formula & space group & case & functional & result \\
\hline
Te4O9 & R-3 & Br incorporated on the Te sublattice (6-fold site), substituted fraction x = 1/8 & HLE17 & total spin magnetic moment of the cell 1 Bohr magnetons; highest spin moment of any atom 0.192 Bohr magnetons \\
Pd6YCa & P-6m2 & - & HSE12s & N(E) within ~0.4 eV of E_F 0.254 states/eV per atom \\